Calculated properties

compound	space group	system	theory	remark	result	expt.
NbSn2S6	P-31m	-	r2SCAN meta-GGA	-	near-Fermi-level density of states (DOS, window half-width ≈ 0.2 eV) 0.245 states/eV per atom	-
PbTe5Zn4	#166	-	BLYP	doubtful	near-Fermi-level density of states (DOS, window half-width ≈ 0.2 eV) 0.304 states/eV per atom	-
Mo3Sb	#223	-	SCAN	-	near-Fermi-level density of states (DOS, window half-width ≈ 0.2 eV) 0.654 states/eV per atom	-
CHfMn	#189	-	r2SCAN meta-GGA	-	near-Fermi-level density of states (DOS, window half-width ≈ 0.2 eV) 0.437 states/eV per atom	-
MnP-type PdSi	-	+1.5% uniaxial deformation along [010]	r2SCAN meta-GGA	-	near-Fermi-level density of states (DOS, window half-width ≈ 0.2 eV) 0.223 states/eV per atom; strain energy per atom 1.134 meV per atom; uniaxial stress σ (positive in tension) 1.647 GPa	-
AgAl2InTe4	#82	-	SG4	-	near-Fermi-level density of states (DOS, window half-width ≈ 0.2 eV) 0.086 states/eV per atom	-
FeGe2Sc2Zn4	#139	-	DFT-LDA	-	near-Fermi-level density of states (DOS, window half-width ≈ 0.2 eV) 0.530 states/eV per atom; spin polarisation near the Fermi level -31.59 %; largest local magnetic moment (spin contribution) 1.977 Bohr magnetons	-
La2Mg	#139	at 3 GPa	HSE06 hybrid DFT	-	near-Fermi-level density of states (DOS, window half-width ≈ 0.2 eV) 0.783 states/eV per atom; average v_F 5.341 10⁵ m/s	-
GdIn2	#191	-	r2SCAN meta-GGA	-	near-Fermi-level density of states (DOS, window half-width ≈ 0.2 eV) 0.485 states/eV per atom; average v_F 5.778 10⁵ m/s; spin polarisation near the Fermi level -38.37 %; largest local magnetic moment (spin contribution) 6.897 Bohr magnetons	-
NiSe2	#164	-	DFT-LDA	-	near-Fermi-level density of states (DOS, window half-width ≈ 0.2 eV) 0.487 states/eV per atom; average v_F 4.763 10⁵ m/s	-
As2La2Pd	#194	-	WC	-	near-Fermi-level density of states (DOS, window half-width ≈ 0.2 eV) 0.234 states/eV per atom	-
Cu7Pb	#225	-	HSE06 hybrid DFT	-	near-Fermi-level density of states (DOS, window half-width ≈ 0.2 eV) 0.220 states/eV per atom	-
As2La2SSc4	#8	biaxially strained by -0.8% in the (001) plane	r2SCAN meta-GGA	doubtful: the average over energy may be far from the value at the Fermi level itself, and can even change the other way	near-Fermi-level density of states (DOS, window half-width ≈ 0.2 eV) 0.855 states/eV per atom	-
Ca2Ga4Na	#71	biaxially strained by -0.75% in the (100) plane	DFT (PBEsol)	-	near-Fermi-level density of states (DOS, window half-width ≈ 0.2 eV) 0.431 states/eV per atom; direction-averaged in-plane stress σ_ip (positive for tension) -0.671 GPa	-
ordered Sb0.5P0.5As2Al2	#44	at 8 GPa	DFT (PBEsol)	-	near-Fermi-level density of states (DOS, window half-width ≈ 0.2 eV) 0.308 states/eV per atom	-
STe3WZr	#156	-	DFT-LDA	doubtful	near-Fermi-level density of states (DOS, window half-width ≈ 0.2 eV) 0.375 states/eV per atom	-
CaYAg2Sn2	P-3m1	-	DFT (PBEsol)	-	near-Fermi-level density of states (DOS, window half-width ≈ 0.2 eV) 0.429 states/eV per atom; polycrystalline shear modulus in the Voigt-Reuss-Hill approximation 33.80 GPa; modulus of elasticity (Hill average) 84.34 GPa; elastic stiffness constant C11 132.4 GPa; elastic stiffness constant C12 41.94 GPa; elastic stiffness constant C13 32.42 GPa	-
CLu4O3	#65	-	vdW-DF-cx	-	near-Fermi-level density of states (DOS, window half-width ≈ 0.2 eV) 0.259 states/eV per atom	-
Al3AuZr2	#166	-	HSE12	-	near-Fermi-level density of states (DOS, window half-width ≈ 0.2 eV) 0.365 states/eV per atom	-
Co3Pd4Ni	Pmm2	+1% uniaxial strain along [010], other dimensions held	HSE12s	-	near-Fermi-level density of states (DOS, window half-width ≈ 0.2 eV) 0.334 states/eV per atom; spin polarisation near the Fermi level -37.83 %; largest local magnetic moment (spin contribution) 2.666 Bohr magnetons	-
BiNiRhSbSr	#129	-	DFT-LDA	-	near-Fermi-level density of states (DOS, window half-width ≈ 0.2 eV) 0.706 states/eV per atom	-
CoIr2Zr	#123	biaxially strained by -3.6% in the (100) plane	DFT-LDA	doubtful: the average over energy may be far from the value at the Fermi level itself, and can even change the other way	near-Fermi-level density of states (DOS, window half-width ≈ 0.2 eV) 0.903 states/eV per atom	-
AlFe3	#225	-3.6% [111] uniaxial strain, lateral dimensions fixed	HSE06 hybrid DFT	doubtful: the cells may be in different spin or electronic states, so their differences needn't come from the stated change	near-Fermi-level density of states (DOS, window half-width ≈ 0.2 eV) 0.397 states/eV per atom; spin polarisation near the Fermi level -39.42 %; largest local magnetic moment (spin contribution) 2.938 Bohr magnetons; strain energy per atom 3.932 meV per atom; uniaxial stress σ (positive in tension) -6.122 GPa	unstrained AlFe3 (Fm-3m): ordered moment = 1.46 μB (for Fe, Fe II site, average)
CuO2Sr	#123	fixed SrAgO2 cell	r2SCAN meta-GGA	-	near-Fermi-level density of states (DOS, window half-width ≈ 0.2 eV) 0.237 states/eV per atom; average v_F 5.550 10⁵ m/s; polycrystalline shear modulus in the Voigt-Reuss-Hill approximation 44.11 GPa; modulus of elasticity (Hill average) 107.4 GPa; elastic stiffness constant C11 115.6 GPa; elastic stiffness constant C12 75.84 GPa	-